Calculated properties

According to r²SCAN, Ni4H (Pm-3m, cubic) has a ρ of 8.84 g/cm3, a decomposition energy ΔEd (compound minus competing phases) of 51 meV per atom, a cohesion energy of 4.14 eV atom⁻¹ and a total DOS at the Fermi energy of 1.18 per eV per atom. According to r²SCAN, RbBa2Ta3O10 (P4/mmm) has a ρ of 7.17 g/cm3, a decomposition energy ΔEd (compound minus competing phases) of 12 meV per atom and a cohesion energy of 6.73 eV atom⁻¹. At the r²SCAN level, Zr4HfC4 (P-1, triclinic) shows a ρ of 7.56 g/cm3, a decomposition energy ΔEd (compound minus competing phases) of 3 meV per atom, a cohesion energy of 7.59 eV atom⁻¹ and a total DOS at the Fermi energy of 0.25 per eV per atom. According to r2SCAN+rVV10, In5Hg4Te (R-3m, rhombohedral) has a ρ of 9.30 g/cm3, a decomposition energy ΔEd (compound minus competing phases) of 22 meV per atom, a cohesion energy of 1.96 eV atom⁻¹ and a total DOS at the Fermi energy of 0.37 per eV per atom. According to r²SCAN, Al8Cu4Ca (I4/mmm, tetragonal) has a ρ of 4.32 g/cm3, a decomposition energy ΔEd (compound minus competing phases) of -2 meV per atom, a cohesion energy of 3.86 eV atom⁻¹ and a total DOS at the Fermi energy of 0.20 per eV per atom. According to r²SCAN, Zn2AgBO4 (Pmn21, orthorhombic) has a ρ of 6.20 g/cm3, a decomposition energy ΔEd (compound minus competing phases) of 38 meV per atom and a cohesion energy of 4.56 eV atom⁻¹. According to r²SCAN, AgLaOS (P4/nmm, tetragonal) has a ρ of 6.50 g/cm3, a decomposition energy ΔEd (compound minus competing phases) of -16 meV per atom and a cohesion energy of 5.37 eV atom⁻¹. Experimentally, AgLaOS (P4/nmm) has a density of 6.3 g/cm³ (directly measured, not from X-ray cell, measured density). According to r2SCAN+rVV10, InSbS (C2/m, monoclinic) has a ρ of 5.05 g/cm3, a decomposition energy ΔEd (compound minus competing phases) of 57 meV per atom and a cohesion energy of 3.27 eV atom⁻¹. At the r²SCAN level, W2ZnCuO8 (P-1, triclinic) shows a ρ of 7.87 g/cm3, a decomposition energy ΔEd (compound minus competing phases) of 7 meV per atom and a cohesion energy of 5.63 eV atom⁻¹. According to r²SCAN, Zr2CAs (P63/mmc, hexagonal) has a ρ of 6.78 g/cm3, a decomposition energy ΔEd (compound minus competing phases) of 29 meV per atom, a cohesion energy of 6.60 eV atom⁻¹ and a total DOS at the Fermi energy of 0.52 per eV per atom. At the r²SCAN level, AlLu3 (P63/mmc, hexagonal) shows a ρ of 9.30 g/cm3, a decomposition energy ΔEd (compound minus competing phases) of 27 meV per atom, a cohesion energy of 4.36 eV atom⁻¹ and a total DOS at the Fermi energy of 1.04 per eV per atom. At the r2SCAN+U level, SrNi2(PO4)2·2H2O (C2/m, monoclinic) shows a ρ of 3.95 g/cm3 and a decomposition energy ΔEd (compound minus competing phases) of -2 meV per atom. According to r²SCAN, Y3IrGa3 (Cmcm) has a ρ of 7.43 g/cm3, a decomposition energy ΔEd (compound minus competing phases) of 56 meV per atom, a cohesion energy of 4.79 eV atom⁻¹ and a total DOS at the Fermi energy of 0.62 per eV per atom. According to rev-vdW-DF2, MoCu2Se4 (I-42m, tetragonal) has a ρ of 5.48 g/cm3 and a decomposition energy ΔEd (compound minus competing phases) of 57 meV per atom. At the r²SCAN level, β-MoB2 (R-3m, rhombohedral) shows a ρ of 7.14 g/cm3, a decomposition energy ΔEd (compound minus competing phases) of -51 meV per atom, a cohesion energy of 6.45 eV atom⁻¹ and a total DOS at the Fermi energy of 0.30 per eV per atom. Experiment gives it a density of 7.12 g/cm³ (rhomb). Experiment gives MoB2 (hexagonal, P6/mmm) a cohesive energy of 6.55 eV per atom (atomization energy from thermochemical data at 298 K). At the r²SCAN level, AgZr2Mg (P4mm, tetragonal) shows a ρ of 6.15 g/cm3, a decomposition energy ΔEd (compound minus competing phases) of 8 meV per atom, a cohesion energy of 4.09 eV atom⁻¹ and a total DOS at the Fermi energy of 0.54 per eV per atom. At the r²SCAN level, ZnO (F-43m) shows a ρ of 5.70 g/cm3, a decomposition energy ΔEd (compound minus competing phases) of 9 meV per atom and a cohesion energy of 3.76 eV atom⁻¹. Measurements on ZnO (P63mc) find a density of 5.606 g/cm³ (bulk) and a cohesive energy of 3.77 eV per atom. According to r²SCAN, B-Gd2O3 has a ρ of 8.32 g/cm3, a decomposition energy ΔEd (compound minus competing phases) of 22 meV per atom and a cohesion energy of 7.00 eV atom⁻¹. As measured, Gd2O3 (C2/m) has a density of 8.298 g/cm³ (monoclinic). At the r²SCAN level, Pm3CO2 (C2/c, monoclinic) shows a ρ of 8.04 g/cm3, a decomposition energy ΔEd (compound minus competing phases) of -49 meV per atom and a total DOS at the Fermi energy of 0.20 per eV per atom. At the r2SCAN+U level, Fe2Mg3O7 (Cmc21, orthorhombic) shows a ρ of 4.21 g/cm3 and a decomposition energy ΔEd (compound minus competing phases) of 103 meV per atom. At the r²SCAN level, UCr2O6 (P-31m, trigonal) shows a ρ of 7.29 g/cm3, a decomposition energy ΔEd (compound minus competing phases) of -18 meV per atom and a cohesion energy of 6.09 eV atom⁻¹. Measurements on UCr2O6 (phase not stated) find a density of 7.31 g/cm³ (calculated from X-ray cell, powder X-ray diffraction). According to r²SCAN, Zn3LaAs3 (Pnma, orthorhombic) has a ρ of 6.23 g/cm3, a decomposition energy ΔEd (compound minus competing phases) of -38 meV per atom and a cohesion energy of 3.13 eV atom⁻¹. At the r²SCAN level, PtLaGeSi (Cmcm, orthorhombic) (spin polarization neglected) shows a ρ of 8.81 g/cm3, a cohesion energy of 5.55 eV atom⁻¹ and a total DOS at the Fermi energy of 0.341 per eV per atom. According to r²SCAN, Ir6Ac4O19 (I23, cubic) has a ρ of 10.11 g/cm3, a decomposition energy ΔEd (compound minus competing phases) of -15 meV per atom and a cohesion energy of 5.75 eV atom⁻¹.